First-principles data

Crystal  System  Theory  Remark  Interatomic Si-Cl distance in the activated complex (bond made by the reaction) [Å]  r‡(Si-Si), bond cleaved in the reaction [Å]  Lower bound for the TS imaginary mode (magnitude) [cm^-1]
H-terminated Si(111) with one H per top-layer Si atom  etch step (*Si)SiCl3 + Cl(g) → *Si• + SiCl4(g) (Cl• breaking the last Si-Si back bond), 1.15 nm² supercell  r2SCAN+rVV10  the saddle covers only part of the step; the saddle may be that of another motion  4.03  2.34  17